DFT results

1. PbBi3 in Im-3m: r2SCAN+rVV10 mean atomic volume 33.5 Å3/atom
2. triclinic Tl3Cu2V2O8 in P-1, triclinic: r2SCAN+U mean atomic volume 16.6 Å3/atom